First-principles data

Formula & Symmetry & Case & Functional & Result \\
\hline
KCu2NbS4 & Ama2 & negative charge carriers (e⁻) & r²SCAN+SOC & Seebeck coefficient α for a doping density of 1e+18/cm³ at 900 K -783 uV/K; Seebeck coefficient α for a doping density of 1e+19/cm³ at 900 K -585 uV/K; Seebeck coefficient α for a doping density of 1e+20/cm³ at 900 K -386 uV/K; Seebeck coefficient α for a doping density of 1e+21/cm³ at 900 K -186 uV/K \\
CrSnVO6 & P42nm & temperature: 600 K & r²SCAN+U & lattice thermal conductivity κ_L in the a direction 4.0 W/m·K; κ_lat (b axis) 4.0 W/m·K; κ_L,c 4.3 W/m·K \\
Ba2ScGaSe5 & Cmc21 & temperature: 300 K & r²SCAN+rVV10 & median heat-carrier speed in the most thermally conductive direction 1.4 km s⁻¹; median phonon scattering time for heat-carrying modes in the direction of best heat conduction 9.7 ps \\
CuCoGeS4 & Imma & - & r2SCAN & max. phonon frequency 418 cm⁻¹; first moment of the normalized phonon density of states 253 cm⁻¹; Debye temperature from the mean lattice vibrational frequency 486 K; largest frequency gap in the phonon band structure 0 cm⁻¹; ZPE 47.1 meV per atom; gravimetric heat capacity at constant volume (298 K) 0.471 J g⁻¹ K⁻¹ \\